{"formula": "gas-phase dissociative ionization e⁻ + InMe2(NMe2) → InMe2 + NMe2⁺ + 2 e⁻", "xc": "PBE0-D3(BJ)//ωB97X-D3(BJ)", "remark": "not checked against measurements; a ground state's spin is unsure; the ion is taken intact, though it has a lower isomer", "thermochemical threshold at 0 K [eV]": 11.22}
{"formula": "amorphous In-Ga oxide (In:Ga = 1:5)", "case": "Ga atom (bonded to 4 O; 3.44 Å from the defect) at an O vacancy holding one H (charge +1; as H on metal; the missing O was bonded to 1 In and 2 Ga; nearest metals Ga at 1.8 Å, In at 2.2 Å, Ga at 2.3 Å, Ga at 3.4 Å and Ga at 3.7 Å)", "xc": "HSE06 on r²SCAN geometries", "remark": "such values missed their lab check; a learned potential made the glass", "⁷¹Ga NMR quadrupolar coupling parameter C_Q [MHz]": 16.6}
{"formula": "gas-phase dissociative ionization e⁻ + BCl(OEt) → B(OEt) + Cl⁺ + 2 e⁻", "xc": "B2GP-PLYP-D3(BJ)//ωB97X-D3(BJ)", "remark": "not checked against measurements", "thermochemical threshold at 0 K [eV]": 16.07}
{"formula": "dissociative electron ionisation of an isolated SiHBr molecule into SiH⁺, atomic bromine and 2 outgoing electrons", "xc": "B2GP-PLYP-D3(BJ)//ωB97X-D3(BJ)", "remark": "not checked against measurements", "thermochemical threshold at 0 K [eV]": 11.56}
{"formula": "m-HfO₂", "case": "Os-for-Hf substitution (Os_{Hf}), net spin 2 μB at charge 0 and 1 μB at charge -1", "xc": "HISS", "remark": "such values missed their lab check", "E(q = 0, R_eq of q = -1) − E(q = 0, R_eq of q = 0) [eV]": 0.92, "Huang-Rhys parameter for charge state 0, from the relaxed geometry of charge state -1": 17, "effective phonon energy ħΩ in charge state 0, along the 0/-1 configuration coordinate [meV]": 48, "E(q = -1, R_eq of q = 0) − E(q = -1, R_eq of q = -1) [eV]": 0.93, "Huang-Rhys parameter for charge state -1, from the relaxed geometry of charge state 0": 17, "effective phonon energy ħΩ in charge state -1, along the 0/-1 configuration coordinate [meV]": 47}
{"formula": "dissociative electron attachment to gas-phase CF₂ICF₂I yielding F⁻ and CF₂ICFI", "case": "parent molecule: tetrafluoro-1,2-diiodoethane", "xc": "CCSD(T)//ωB97X-D3(BJ)", "remark": "not checked against measurements", "thermochemical threshold at 0 K [eV]": 1.45}
{"formula": "the first transition state in the aqueous cleavage of the Si-O bond of Si(OSiH3)2(CH3)-OSiH3 (a cluster model of a low-k organosilicate) by H2SO4", "case": "3 further explicit waters, etchant at 1 mol/L, its parts already together, associative path; at this point: Si-O forms and H transfer", "xc": "ωB97M-V/SMD//B3LYP-D4", "Wiberg bond index (WBI) for the Si-O bond to the departing group": 0.47, "intrinsic atomic orbital partial charge on the central silicon atom [e]": 1.78, "net atomic charge of the leaving O from IAO population analysis [e]": -0.87, "Wiberg bond order of the Si–O bond being formed": 0.24}
{"formula": "amorphous SiO₂ slab with 4.1 Si-bound CH₃ groups per nm² of surface", "case": "etch step (*O)3Si(CH3) + HF(g) + H2O(g) → (*O)3SiF + CH4(g) + H2O(g) (HF replacing CH3, with H2O as the proton's relay), at the Si that starts bonded to O at 1.61, O at 1.64, O at 1.66 and C at 1.84 Å, whose 1.84 Å bond breaks, 1.45 nm² cell", "xc": "r²SCAN+rVV10", "remark": "may include the release of crowding strain; one patch of a glass that a learned potential made; one site of one small amorphous model", "Si–F distance of the newly created bond at the product geometry [angstrom]": 1.58}
{"formula": "layer of adsorbed NH₂ on Si-terminated HfSi(210) (lattice parameters b < c < a)", "case": "1.07 nm² cell", "xc": "rev-vdW-DF2", "WF at 0.9 per nm² [eV]": 4.15, "average QTAIM (Bader) charge per adsorbate at 0.9 nm⁻² [e]": -0.62, "WF at 3.7 per nm² [eV]": 3.46, "average QTAIM (Bader) charge per adsorbate at 3.7 nm⁻² [e]": -0.63, "WF at 5.6 per nm² [eV]": 3.46, "average QTAIM (Bader) charge per adsorbate at 5.6 nm⁻² [e]": -0.61}
{"formula": "β-Si₃N₄(0001) with 6.0 NH₂/nm² and 6.0 NH/nm²", "case": "band of the rock of CH3 bonded to O (2 modes per cell) at the reacting site after the step N-H* + Hf(MeCp)2Me(OMe) → N-Hf(MeCp)2(OMe)* + CH4, 1.5 nm² cell", "xc": "r²SCAN+rVV10", "remark": "such values missed their lab check in r2SCAN+rVV10; the product may have lower forms", "intensity-weighted average harmonic wavenumber [cm⁻¹]": 1178, "ω_harm (D in place of H) [cm⁻¹]": 912}
{"formula": "CH₃C(CH₂)NCCH₂* → CH₃C(CH₂)N* + CH₂C* on Si-terminated NiSi₂(111)", "xc": "r²SCAN+rVV10//rev-vdW-DF2", "remark": "not checked against measurements", "reaction energy for separately adsorbed reactants and products [eV]": 0.32}
{"formula": "TiO₂:La (rutile, 2 La_Ti + 1 V_O in 8 f.u.)", "case": "lowest arrangement found, (101) film clamped to the lattice of SnO2, space group P1, the ideal rutile cell's axes", "xc": "PBEsol on r²SCAN+rVV10 geometries", "remark": "not checked against measurements; the rutile cell is probably only metastable; the rutile cell is partly reconstructed; for one orientation of the dopants", "mean Born effective charge Z*_aa of O [e]": -2.51, "mean oxygen dynamical effective charge along the b axis [e]": -2.43, "mean Born effective charge Z*_cc of O [e]": -2.80}
{"formula": "bare Cu(111)", "case": "reaction Ru(dmbd)(CO)3 → Ru(CO)3* + dmbd* (Ru(dmbd)(CO)3 = tricarbonyl(2,3-dimethylbutadiene)ruthenium) at a full inhibitor layer of butylphosphonic acid (bound by BuPO3H2 → PC4H10O3* + ½ H2; 5.4 per nm²), 1.48 nm² cell, gas at 10 Pa", "xc": "transition-state theory on r²SCAN+rVV10", "remark": "not checked against measurements; a surface atom is drawn up, over an unknown barrier; from a constrained structure, not a true saddle; its electronic state is in doubt; the final products' energy is unknown; the top may be a constrained point on the way into the layer; with estimated vibrations", "log10 of the net rate per site in s⁻¹ at 150 °C, ignoring competing reactions": -45.5, "log10 of the net rate per site in s⁻¹ at 250 °C, ignoring competing reactions": -37.5, "log10 of the net rate per site in s⁻¹ at 350 °C, ignoring competing reactions": -32.0}
{"formula": "reaction Ti(N(CH3)2)2Cl2* + H* → Ti(N(CH3)2)2Cl* + HCl* on Si-terminated C54-TiSi2(111)", "xc": "r²SCAN+rVV10//rev-vdW-DF2", "remark": "this method puts whole depositions too far uphill", "reaction energy for separately adsorbed reactants and products [eV]": 1.69}
{"formula": "gaseous GaMe(vinyl)", "case": "name: methyl(vinyl)gallium", "xc": "ωB97X-D3(BJ)", "Hirshfeld charge of the gallium atom [e]": 0.33, "methyl ligand charge (Hirshfeld) [e]": -0.16, "Hirshfeld partial charge on the CH=CH2 group [e]": -0.17, "net Hirshfeld spin population at the Ga site": 0.74, "Hirshfeld-partitioned spin population of the methyl fragment": 0.14, "Hirshfeld ρ_spin(vinyl)": 0.12}
{"formula": "AlH₃* on W(110)", "xc": "rev-vdW-DF2", "remark": "this method missed its lab check", "energy of adsorption (negative = exothermic) [eV]": -3.49, "formation energy relative to Al(s) and H₂(g) [eV]": -2.11}